Simulation summary

* KSiF5 [Cm]: r²SCAN+rVV10 mass density 2.19 g/cm3, ΔE vs. competing phases 43 meV atom⁻¹, energy of cohesion 4.85 eV atom⁻¹
* Be7Si7B2As16 [P-4]: hybrid DFT (HSE06) total magnetic moment per atom 0.00 μB per atom
* BaLaSiO3N [Pnma]: hybrid DFT (HSE06) computed lowest direct bandgap 4.20 eV
* Ca7PtGa16Se16S16 [P2]: r²SCANh total magnetic moment per atom 0.00 μB per atom
* La3NiInS7 [P6_3]: DFT (r2SCAN) mass density 4.78 g/cm3, ΔE vs. competing phases 8 meV atom⁻¹, energy of cohesion 5.11 eV atom⁻¹
* BeAu2O4 [I41/a]: r²SCAN+rVV10 atomic volume 11.5 Å³ per atom
* ordered In0.25Ga0.75Te [I422]: hybrid DFT (HSE06) computed band gap 0.20 eV
* NiGa2 [Pmm2]: DFT (r2SCAN) heat of formation -0.34 eV atom⁻¹
* Sc3RhS6 [C2/c]: r²SCAN+D4 atomic volume 19.9 Å³ per atom
* BiRh2O3F3 [P31m]: r²SCAN+rVV10 shear modulus 34 GPa, Young's modulus (Y) 92 GPa
* Ca4Sc7HfZr4AsS23 [P1]: DFT (r2SCAN) high-frequency dielectric constant ε∞ (r2SCAN) 6.59
* Ba3Nd2Ag2O5Te2 [Cmc2_1]: DFT (r2SCAN) atomic volume 22.6 Å³ per atom
* TaNi2Pd [P4mm]: DFT (r2SCAN) shear modulus 96 GPa, Young's modulus (Y) 253 GPa
* thallium indium disulfide-II: r²SCAN+rVV10 B0 58 GPa
* ordered Hf2.875Ti0.125O3N2 [Pmm2]: r²SCANh computed band gap 3.61 eV
* ordered LiGa0.8Al2.2O2N2 [Pmc2_1]: hybrid DFT (HSE06) heat of formation -1.96 eV atom⁻¹
* Mg10(CN2)9BrCl [P2/m]: r²SCAN+rVV10 mass density 2.61 g/cm3, ΔE vs. competing phases 21 meV atom⁻¹, energy of cohesion 5.39 eV atom⁻¹
* Be4AlSi2C4N [P3m1]: DFT (r2SCAN) atomic volume 8.6 Å³ per atom
* Sc3SbS6 [P-3]: DD-r²SCANH with spin-orbit coupling computed band gap 2.20 eV
* L21 Ni2MnSn, (221) slab: DFT (r2SCAN) surface formation energy 1.53 J/m2
* CuAl [P2_13], (210) slab: DFT (r2SCAN) r²SCAN adsorption energy of Cl -1.26 eV
* Sr4SnSe2S3 [Imm2]: DFT (r2SCAN) shear modulus 28 GPa, Young's modulus (Y) 71 GPa
* NaBiTeS [R3m]: r²SCAN+rVV10 total magnetic moment per atom 0.00 μB per atom
* InSeS [P21/c]: r²SCAN+rVV10 computed band gap 1.59 eV